Calculated properties

GaAlIn2O6 in R3 | RPBE (remark: doubtful: it includes the strain energy of another functional's geometry) | alloy formation enthalpy from the R3c parent compounds InGaO3 and InAlO3 3.833 meV per atom